Rb₂GeBr₂I₂ [I4/mmm] | DFT (r2SCAN) | directional harmonic mean hole mass ⟨1/mh*⟩⁻¹: 0.177 mₑ
Lu₂SeO₅ [Aem2], in the unit cell of Bi₂SeO₅ | DFT-PBEsol | calculated Eg: 3.9 eV
zinc-blende HgSe [F-43m] | DFT (LDA) | enthalpy of formation: -0.2 eV per atom [lab value: formation enthalpy = -43.3 kJ/mol, or -0.224 eV/atom]
Sr₂PdH₄ [I4/mmm] | DFT-PBEsol | minimum optical phonon frequency ω_min at the Γ point (imaginary modes negative): 92.38 1/cm
Ag3Cu2NiSb2 [R3m] | DFT (LDA) | mean atomic volume: 16 Å^3/atom
PdNiSi₂ [P4mm] | SevenNet-l3i5 (machine-learned potential) (remark: doubtful: it relaxed to a cell whose proportions differ from the given one's by over 8%; without LO-TO splitting) | highest-frequency Γ mode without LO–TO splitting: 441 1/cm
PuCoC₂ [Amm2], biaxial ε∥ = +0.75%, (001) plane | vdW-DF2 | mean atomic volume: 14 Å^3/atom
Sb₂S₃, 2D form | HSE06@PBE (remark: doubtful: the cells may differ in a second way, such as a distortion that only some of them made, so their differences needn't come from the stated change) | calculated Eg: 1.9 eV
Mg2AgGaTe3Se [Cm] | DFT-PBEsol | Debye temperature ΘD from the average sound velocity: 186.2 K | directional harmonic mean hole mass ⟨1/mh*⟩⁻¹: 0.320 mₑ
CrPt₃ [Pmmn] | PET-OMat-S (machine-learned potential) (remark: not the ground state) | enthalpy of formation: -0.2 eV per atom
C₁₀H₁₆N₄O₄ [P2₁/c], P = 2 GPa | r2SCAN+D3(BJ) | calculated Eg: 3.4 eV
ZnSiPAs [Cc] | DFT (LDA) | calculated Eg: 1.0 eV